Calculated properties

formula; symmetry; functional; result
Mg14MnZn; P-6m2; DFT-r2SCAN; μ_Mn 4.28 μ_B
BaCeAuTeSe2; Cmcm, no. 63; r2SCAN+rVV10; μ_Ce 1.02 μ_B
Ba5La; Cm, no. 8; DFT-r2SCAN; μ_La 0.37 μ_B
BaMg30CrO32; P4/mmm, no. 123; r2SCAN+U; μ_Cr 3.15 μ_B
V5Cr4Mn; P4/mmm, no. 123; DFT-r2SCAN; μ_Mn 2.19 μ_B
ordered Mn2Ga0.5Al2.5; C2/m, no. 12; DFT-r2SCAN; μ_Ga -0.09 μ_B
KVO2Cl; P21/m, no. 11; r2SCAN+U; μ_V 0.72 μ_B
Ca2Ir3O8; R-3m, no. 166; DFT-r2SCAN; μ_Ir 0.14 μ_B
Sr4FeIrO8; Cmmm, no. 65; r2SCAN+U; "μ_Fe 3.94 μ_B; μ_Ir 0.88 μ_B"
FeNi2Pd8; C2/m; DFT-r2SCAN; "μ_Fe 3.56 μ_B; μ_Ni 1.14 μ_B"
Co2NiPt8; C2/m, no. 12; DFT-r2SCAN; "μ_Co 2.26 μ_B; μ_Ni 1.03 μ_B"
Cs2NpB2O7; C2/c, no. 15; DFT-r2SCAN; μ_Np 0.85 μ_B
CaY2VO6; P1; r2SCAN+U; μ_V 0.78 μ_B
Sc2Co5SiB2; P4/mbm; DFT-r2SCAN; "μ_Sc -0.14 μ_B; μ_B -0.03 μ_B"
RbIn2NpCl6; R3, no. 146; r2SCAN+rVV10; μ_Np 3.67 μ_B
Cs3RbTc2O8; C2/m; DFT-r2SCAN; μ_Tc 0.41 μ_B
FeCrO2Cl2; Pmm2, no. 25; r2SCAN+U+rVV10; μ_Cr 2.45 μ_B
Fe4Co8GaSi3; R-3m; DFT-r2SCAN; μ_Ga -0.04 μ_B
Ag3NpF8; I4/mmm, no. 139; DFT-r2SCAN; μ_Np 2.28 μ_B
Tl6MnTaS8; P-43m; r2SCAN+rVV10; μ_Mn 1.90 μ_B
ZrCoNiAl; F-43m; DFT-r2SCAN; "μ_Co 1.47 μ_B; μ_Ni 0.65 μ_B"
AlMo4Te4Se4; F-43m, no. 216; DFT-r2SCAN; μ_Mo 0.19 μ_B
CuAl2S4; I-42m, no. 121; DFT-r2SCAN; "μ_Cu 0.34 μ_B; μ_S 0.11 μ_B"
BaLaMnO4; I4mm; r2SCAN+U; μ_Mn 3.43 μ_B